Relaxed structures from a DFT study of interstitial Co at the perfect screw dislocation in Si (Fd-3m)

They can include metastable forms and reference structures, such as a clean host or a free molecule. Learned potentials proposed many of the starting structures, and made any amorphous part.

The defect in the dipole's cell (CoSi576, net moment 1 μB), relaxed in r2SCAN:
577
Lattice="20.3435 -18.8596 1.9249 19.8426 18.8596 -1.9245 0 0 15.3992" pbc="T T T"
Si 28.879 9.831 -0.925
Si 26.64 6.734 -0.683
Si 13.28 8.962 -0.69
Si 26.647 9.082 -0.699
Si 13.277 6.607 -0.62
Si 24.407 13.013 -0.562
Si 24.429 5.924 -0.493
Si 19.969 9.036 -0.482
Si 15.501 9.765 -0.55
Si 22.19 9.844 -0.515
Si 15.501 12.122 -0.53
Si 22.185 12.203 -0.479
Si 17.718 12.929 -0.451
Si 17.761 5.871 -0.449
Si 19.977 6.68 -0.43
Si 22.238 2.76 -0.279
Si 17.791 3.517 -0.305
Si 17.7 15.284 -0.338
Si 19.911 16.102 -0.307
Si 19.853 18.454 -0.075
Si 15.735 0.359 -0.019
Si 22.29 0.407 -0.042
Si 39.068 0.38 -0.026
Si 13.571 -0.457 0.055
Si 26.683 -0.386 0.058
Si 5.598 0.444 0.074
Si 34.59 3.455 0.108
Si 5.49 2.788 0.347
Si 24.642 -3.513 0.408
Si 13.503 -2.815 0.366
Si 28.806 0.5 0.373
Si 30.941 3.567 0.447
Si 26.864 -2.711 0.553
Si 7.721 3.509 0.603
Si 11.302 -6.021 0.73
Si 11.317 -3.703 0.651
Si 7.711 5.883 0.7
Si 29.139 -6.67 0.839
Si 29.967 6.755 0.939
Si 9.923 9.016 0.97
Si 29.987 9.093 0.975
Si 9.047 -6.674 1.059
Si 9.925 6.652 1.051
Si 31.354 -5.898 1.174
Si 27.727 6.022 1.247
Si 12.158 9.762 1.189
Si 31.338 -3.52 1.258
Si 25.537 9.858 1.271
Si 25.539 12.221 1.317
Si 6.762 -2.662 1.381
Si 12.207 2.674 1.354
Si 27.575 3.703 1.379
Si 14.408 5.84 1.352
Si 16.631 6.639 1.45
Si 23.314 6.707 1.44
Si 16.624 8.995 1.391
Si 23.312 9.064 1.395
Si 18.844 9.802 1.44
Si 14.371 12.923 1.369
Si 4.543 -3.484 1.498
Si 33.564 -2.777 1.475
Si 14.427 3.483 1.501
Si 21.098 5.899 1.504
Si 18.837 12.158 1.469
Si 21.054 12.966 1.467
Si 10.288 -0.551 1.605
Si 25.447 2.785 1.619
Si 21.127 3.543 1.639
Si 21.029 15.32 1.591
Si 33.461 -0.415 1.714
Si 18.917 2.729 1.652
Si 35.695 0.351 1.842
Si 23.327 -0.395 1.944
Si 2.2 0.415 1.889
Si 12.406 0.351 1.889
Si 18.989 0.379 1.919
Si 25.489 0.422 1.879
Si 16.782 -0.437 1.964
Si 6.68 -0.337 2.02
Si 19.178 -16.127 2.139
Si 35.572 2.695 2.111
Si 21.383 -15.309 2.182
Si 21.272 -3.55 2.219
Si 16.831 -2.79 2.193
Si 21.349 -12.954 2.319
Si 19.081 -6.711 2.34
Si 14.618 -3.593 2.296
Si 23.481 -2.736 2.268
Si 4.367 3.575 2.273
Si 14.642 -13.054 2.433
Si 16.87 -12.237 2.356
Si 23.566 -12.15 2.4
Si 16.866 -9.876 2.419
Si 23.564 -9.792 2.437
Si 19.089 -9.068 2.376
Si 14.627 -5.947 2.424
Si 21.3 -5.904 2.352
Si 25.786 -6.63 2.518
Si 10.154 -2.773 2.518
Si 12.398 -9.089 2.634
Si 25.783 -8.985 2.577
Si 12.412 -6.741 2.641
Si 28.031 -3.496 2.593
Si 8.819 2.868 2.65
Si 28.023 -5.864 2.706
Si 30.834 3.77 2.78
Si 8.714 0.563 2.927
Si 28.777 0.592 2.887
Si 31.066 6.075 2.864
Si 11.059 5.848 3.044
Si 28.867 9.866 2.959
Si 32.502 -6.746 3.097
Si 7.928 -5.859 3.054
Si 7.944 -3.492 3.159
Si 30.238 -2.759 3.211
Si 28.706 2.909 3.245
Si 11.066 3.481 3.186
Si 13.284 6.632 3.234
Si 26.629 6.741 3.221
Si 13.276 8.995 3.163
Si 26.641 9.095 3.188
Si 15.501 9.781 3.293
Si 22.188 9.836 3.332
Si 15.492 12.14 3.306
Si 24.405 13.002 3.278
Si 34.698 -3.573 3.397
Si 17.756 5.86 3.398
Si 24.414 5.937 3.376
Si 19.973 6.672 3.418
Si 19.968 9.028 3.364
Si 22.185 12.193 3.367
Si 17.713 12.939 3.394
Si 36.916 -2.783 3.517
Si 3.395 -2.719 3.477
Si 15.568 2.693 3.484
Si 17.784 3.505 3.541
Si 24.388 3.584 3.54
Si 17.691 15.297 3.507
Si 19.904 16.107 3.542
Si 22.2 2.762 3.612
Si 36.869 -0.427 3.728
Si 3.246 -0.378 3.803
Si 26.749 -0.337 3.761
Si 15.608 0.351 3.84
Si 32.464 0.391 3.764
Si 39.077 0.384 3.795
Si 19.834 18.458 3.792
Si 13.382 -0.463 3.938
Si 20.097 -0.41 3.876
Si 5.411 0.437 3.889
Si 22.284 0.41 3.858
Si 22.503 -16.095 4.08
Si 17.976 -15.352 4.059
Si 17.947 -3.576 4.134
Si 20.158 -2.762 4.115
Si 30.371 -0.541 4.148
Si 34.483 3.495 4.14
Si 13.49 -2.807 4.215
Si 5.481 2.795 4.196
Si 17.996 -12.998 4.255
Si 24.688 -12.932 4.327
Si 20.219 -12.189 4.251
Si 20.213 -9.831 4.302
Si 22.437 -9.024 4.347
Si 15.75 -6.731 4.336
Si 22.432 -6.665 4.302
Si 17.968 -5.931 4.26
Si 24.63 -3.492 4.255
Si 32.25 2.715 4.291
Si 13.513 -12.247 4.436
Si 15.749 -9.088 4.361
Si 24.655 -5.855 4.399
Si 26.849 -2.668 4.377
Si 26.91 -12.151 4.503
Si 13.529 -9.891 4.504
Si 26.909 -9.796 4.518
Si 11.257 -3.525 4.466
Si 7.664 3.685 4.488
Si 11.26 -5.899 4.568
Si 7.67 6.003 4.565
Si 29.144 -6.685 4.693
Si 29.138 -9.044 4.765
Si 29.96 6.772 4.841
Si 9.928 9.023 4.82
Si 9.037 -6.64 4.934
Si 9.922 6.665 4.895
Si 29.989 9.106 4.85
Si 31.396 -6.016 5.007
Si 31.404 -3.694 5.073
Si 27.762 5.925 5.111
Si 12.157 9.775 5.063
Si 25.516 9.886 5.13
Si 6.774 -2.695 5.202
Si 12.221 2.645 5.232
Si 14.409 5.828 5.198
Si 16.628 8.99 5.23
Si 25.522 12.238 5.177
Si 14.379 12.915 5.225
Si 4.552 -3.502 5.335
Si 33.587 -2.79 5.328
Si 27.705 3.551 5.272
Si 16.633 6.632 5.296
Si 23.3 6.715 5.303
Si 23.301 9.072 5.254
Si 18.848 9.8 5.286
Si 18.843 12.158 5.309
Si 21.062 12.968 5.311
Si 8.697 0.53 5.447
Si 14.44 3.465 5.356
Si 21.086 5.905 5.361
Si 21.043 15.325 5.429
Si 18.894 2.731 5.514
Si 25.507 2.791 5.469
Si 21.096 3.55 5.513
Si 33.651 -0.421 5.604
Si 6.577 -0.371 5.723
Si 18.967 0.379 5.75
Si 25.67 0.444 5.706
Si 35.825 0.364 5.709
Si 16.778 -0.439 5.77
Si 23.451 -0.379 5.79
Si 2.198 0.414 5.782
Si 12.306 0.321 5.885
Si 19.131 -16.125 5.955
Si 21.355 -15.317 6.008
Si 16.823 -2.789 6.035
Si 35.652 2.705 6.006
Si 14.614 -3.597 6.142
Si 21.283 -3.537 6.073
Si 23.498 -2.722 6.128
Si 4.357 3.572 6.117
Si 21.347 -12.962 6.163
Si 16.873 -12.217 6.207
Si 23.568 -12.159 6.248
Si 19.092 -9.057 6.229
Si 19.087 -6.7 6.194
Si 21.307 -5.893 6.205
Si 14.648 -13.014 6.311
Si 16.87 -9.86 6.27
Si 23.561 -9.802 6.285
Si 14.629 -5.95 6.266
Si 25.788 -9.019 6.42
Si 12.405 -6.727 6.444
Si 25.782 -6.656 6.36
Si 28.006 -3.502 6.413
Si 8.831 2.753 6.353
Si 31.105 3.491 6.425
Si 12.399 -9.083 6.46
Si 28.007 -5.87 6.546
Si 10.164 -2.883 6.514
Si 31.127 5.861 6.619
Si 30.366 -0.572 6.663
Si 10.269 -0.578 6.785
Si 28.869 9.859 6.824
Si 7.909 -5.848 6.927
Si 30.256 -2.883 6.922
Si 11.042 5.842 6.886
Si 32.501 -6.729 6.991
Si 7.913 -3.486 7.046
Si 11.035 3.475 7.006
Si 26.63 6.748 7.034
Si 13.282 8.961 7.005
Si 26.64 9.096 7.016
Si 28.91 2.775 7.143
Si 13.278 6.606 7.077
Si 15.505 9.757 7.135
Si 15.51 12.109 7.143
Si 24.405 13.016 7.144
Si 34.708 -3.587 7.249
Si 24.422 5.934 7.222
Si 19.968 9.038 7.221
Si 22.188 9.846 7.192
Si 22.183 12.205 7.224
Si 17.723 12.925 7.239
Si 3.417 -2.72 7.316
Si 17.76 5.873 7.254
Si 19.977 6.681 7.278
Si 17.71 15.281 7.348
Si 36.921 -2.786 7.375
Si 15.582 2.702 7.351
Si 17.791 3.519 7.41
Si 24.424 3.579 7.388
Si 19.92 16.098 7.383
Si 32.415 0.329 7.509
Si 22.222 2.765 7.456
Si 36.879 -0.436 7.623
Si 19.869 18.45 7.609
Si 3.38 -0.376 7.656
Si 20.078 -0.408 7.706
Si 26.667 -0.369 7.739
Si 15.738 0.36 7.685
Si 22.283 0.41 7.667
Si 39.069 0.383 7.667
Si 13.573 -0.456 7.758
Si 5.604 0.439 7.768
Si 22.485 -16.092 7.92
Si 18.026 -15.34 7.923
Si 17.94 -3.57 7.981
Si 20.151 -2.759 7.962
Si 28.788 0.541 8.008
Si 5.496 2.785 8.033
Si 34.534 3.469 8.013
Si 18.006 -12.988 8.103
Si 20.226 -12.183 8.097
Si 20.218 -9.828 8.15
Si 17.962 -5.926 8.11
Si 24.642 -3.508 8.106
Si 13.505 -2.814 8.068
Si 24.688 -12.933 8.184
Si 15.747 -9.087 8.215
Si 22.439 -9.023 8.195
Si 15.743 -6.73 8.188
Si 22.434 -6.667 8.151
Si 24.657 -5.866 8.245
Si 26.864 -2.698 8.248
Si 32.321 2.645 8.19
Si 13.517 -12.232 8.29
Si 7.725 3.507 8.295
Si 26.903 -12.132 8.399
Si 13.518 -9.868 8.358
Si 26.905 -9.782 8.394
Si 11.303 -6.019 8.435
Si 11.319 -3.7 8.354
Si 7.711 5.881 8.397
Si 29.141 -6.676 8.536
Si 29.141 -9.039 8.615
Si 30.021 6.656 8.631
Si 9.924 6.648 8.749
Si 9.923 9.01 8.668
Si 30.022 9.022 8.671
Si 9.044 -6.653 8.789
Si 31.358 -5.911 8.872
Si 27.763 6.01 8.93
Si 12.158 9.752 8.887
Si 31.356 -3.538 8.958
Si 27.777 3.692 9.037
Si 25.536 9.862 8.984
Si 25.537 12.225 9.025
Si 6.762 -2.663 9.088
Si 12.203 2.675 9.055
Si 14.406 5.842 9.052
Si 16.628 6.643 9.15
Si 16.621 8.999 9.089
Si 23.312 9.068 9.105
Si 18.84 9.804 9.14
Si 14.392 12.867 9.054
Si 4.541 -3.482 9.2
Si 33.593 -2.822 9.181
Si 14.421 3.484 9.204
Si 21.101 5.901 9.214
Si 23.318 6.709 9.156
Si 18.834 12.159 9.167
Si 21.051 12.968 9.168
Si 10.287 -0.551 9.307
Si 25.587 2.795 9.296
Si 21.027 15.322 9.291
Si 33.501 -0.48 9.439
Si 18.924 2.733 9.372
Si 21.138 3.545 9.373
Si 23.341 -0.383 9.645
Si 35.724 0.346 9.553
Si 2.212 0.415 9.578
Si 12.406 0.351 9.59
Si 18.992 0.381 9.627
Si 25.508 0.434 9.58
Si 16.784 -0.436 9.669
Si 6.679 -0.337 9.722
Si 19.169 -16.123 9.812
Si 21.378 -15.306 9.86
Si 21.278 -3.543 9.918
Si 16.832 -2.789 9.895
Si 35.709 2.695 9.858
Si 21.345 -12.953 10.015
Si 19.086 -6.704 10.04
Si 14.619 -3.594 9.998
Si 23.489 -2.727 9.968
Si 4.38 3.575 9.957
Si 16.879 -12.224 10.059
Si 23.564 -12.15 10.096
Si 16.873 -9.866 10.121
Si 23.563 -9.793 10.135
Si 19.094 -9.061 10.077
Si 14.63 -5.949 10.126
Si 21.305 -5.897 10.052
Si 14.656 -13.03 10.157
Si 25.787 -6.632 10.215
Si 10.152 -2.772 10.222
Si 12.411 -9.096 10.338
Si 25.782 -8.987 10.275
Si 12.415 -6.747 10.343
Si 28.04 -3.502 10.284
Si 8.814 2.868 10.348
Si 31.228 3.455 10.337
Si 28.025 -5.869 10.401
Si 28.814 0.564 10.533
Si 31.168 5.823 10.482
Si 8.711 0.563 10.63
Si 11.057 5.847 10.745
Si 28.902 9.801 10.66
Si 32.506 -6.759 10.795
Si 7.929 -5.857 10.777
Si 7.943 -3.489 10.874
Si 30.254 -2.782 10.902
Si 28.982 2.863 10.858
Si 11.06 3.481 10.885
Si 13.28 6.632 10.935
Si 26.664 6.721 10.912
Si 13.273 8.994 10.866
Si 26.661 9.076 10.884
Si 15.501 9.774 10.999
Si 22.183 9.841 11.036
Si 15.496 12.129 11.016
Si 24.4 13.005 10.982
Si 34.745 -3.654 11.067
Si 17.752 5.865 11.1
Si 24.447 5.927 11.075
Si 19.97 6.676 11.12
Si 19.963 9.032 11.067
Si 22.18 12.198 11.07
Si 17.714 12.933 11.098
Si 36.94 -2.804 11.21
Si 3.393 -2.717 11.179
Si 15.56 2.693 11.186
Si 17.774 3.509 11.245
Si 24.519 3.574 11.242
Si 17.696 15.288 11.213
Si 19.906 16.104 11.247
Si 22.288 2.766 11.317
Si 36.914 -0.45 11.418
Si 26.782 -0.342 11.446
Si 3.244 -0.376 11.503
Si 32.544 0.308 11.481
Si 15.605 0.351 11.541
Si 39.115 0.373 11.486
Si 19.841 18.454 11.499
Si 13.38 -0.465 11.638
Si 20.111 -0.404 11.579
Si 5.409 0.439 11.589
Si 22.305 0.414 11.563
Si 22.522 -16.094 11.753
Si 18.07 -15.346 11.773
Si 17.953 -3.573 11.834
Si 20.165 -2.757 11.816
Si 30.407 -0.561 11.807
Si 34.628 3.474 11.84
Si 13.489 -2.81 11.916
Si 5.476 2.797 11.894
Si 18.008 -12.993 11.96
Si 24.689 -12.932 12.022
Si 20.227 -12.182 11.953
Si 20.219 -9.825 12.003
Si 22.442 -9.02 12.047
Si 15.754 -6.732 12.037
Si 22.437 -6.661 12.001
Si 17.972 -5.928 11.961
Si 24.639 -3.49 11.951
Si 13.543 -12.25 12.144
Si 15.757 -9.09 12.066
Si 24.66 -5.853 12.097
Si 26.861 -2.673 12.067
Si 32.463 2.606 12.144
Si 26.91 -12.153 12.2
Si 13.539 -9.896 12.213
Si 26.908 -9.799 12.216
Si 11.256 -3.531 12.167
Si 7.66 3.685 12.188
Si 11.263 -5.907 12.268
Si 7.669 6.003 12.265
Si 29.141 -6.695 12.39
Si 29.136 -9.051 12.463
Si 30.044 6.584 12.514
Si 9.926 9.023 12.522
Si 30.038 8.977 12.53
Si 9.054 -6.684 12.634
Si 9.92 6.665 12.596
Si 31.393 -6.035 12.706
Si 31.409 -3.719 12.769
Si 27.807 5.904 12.798
Si 12.155 9.773 12.767
Si 25.523 9.876 12.819
Si 6.768 -2.687 12.906
Si 12.213 2.645 12.931
Si 27.984 3.548 12.947
Si 14.405 5.828 12.9
Si 16.622 8.995 12.94
Si 23.306 9.067 12.946
Si 25.525 12.23 12.87
Si 14.38 12.899 12.942
Si 4.547 -3.498 13.039
Si 33.638 -2.931 12.987
Si 16.627 6.636 13
Si 23.31 6.709 12.991
Si 18.843 9.803 12.989
Si 18.839 12.16 13.017
Si 21.058 12.971 13.016
Si 14.431 3.466 13.056
Si 21.093 5.903 13.054
Si 21.038 15.327 13.138
Si 33.754 -0.617 13.228
Si 8.693 0.532 13.15
Si 18.905 2.731 13.2
Si 25.7 2.783 13.168
Si 21.116 3.548 13.188
Si 6.571 -0.365 13.428
Si 35.87 0.335 13.387
Si 18.969 0.379 13.446
Si 25.725 0.434 13.409
Si 16.779 -0.441 13.468
Si 23.484 -0.369 13.49
Si 2.203 0.414 13.487
Si 19.236 -16.133 13.639
Si 12.302 0.32 13.583
Si 21.426 -15.314 13.698
Si 16.823 -2.791 13.734
Si 35.848 2.698 13.65
Co 30.788 3.468 13.67
Si 14.613 -3.601 13.842
Si 21.294 -3.531 13.772
Si 23.513 -2.716 13.826
Si 4.364 3.574 13.826
Si 21.36 -12.96 13.862
Si 16.879 -12.22 13.917
Si 23.576 -12.155 13.946
Si 19.097 -9.055 13.931
Si 19.092 -6.698 13.894
Si 21.313 -5.889 13.904
Si 14.66 -13.036 14.026
Si 16.876 -9.863 13.976
Si 23.565 -9.8 13.985
Si 14.628 -5.957 13.967
Si 25.791 -9.019 14.119
Si 12.405 -6.738 14.144
Si 25.783 -6.658 14.059
Si 28.005 -3.509 14.108
Si 8.824 2.754 14.056
Si 12.406 -9.095 14.159
Si 28.007 -5.874 14.243
Si 10.162 -2.884 14.211
Si 30.353 -0.58 14.324
Si 31.114 5.742 14.449
Si 10.267 -0.579 14.484
Si 7.912 -5.856 14.61
Si 30.252 -2.885 14.607
Si 11.04 5.843 14.587
Si 32.497 -6.731 14.697
Si 7.913 -3.492 14.737
Si 32.592 2.451 14.733
Si 11.03 3.476 14.708
Si 34.71 -3.61 14.971
Si 3.412 -2.718 15.022
Si 32.496 0.157 15.021
Si 15.581 2.701 15.042
Si 24.453 3.567 15.032
Si 36.92 -2.796 15.082
Si 28.849 2.756 15.056
Si 36.88 -0.446 15.325
Si 3.374 -0.375 15.365
Si 20.082 -0.41 15.399
Si 22.498 -16.093 15.635
Si 18.167 -15.338 15.594
Si 17.94 -3.574 15.679
Si 20.152 -2.761 15.658
Si 18.027 -12.991 15.803
Si 20.238 -12.178 15.798
Si 17.959 -5.931 15.809
Si 24.69 -12.931 15.885
Si 20.225 -9.825 15.851
Si 15.738 -9.099 15.917
Si 22.444 -9.022 15.895
Si 15.739 -6.738 15.888
Si 22.435 -6.667 15.851
Si 24.657 -5.869 15.945
Si 13.477 -12.26 15.997
Si 26.905 -12.13 16.101
Si 13.506 -9.888 16.059
Si 26.906 -9.78 16.095
Si 29.141 -9.035 16.317
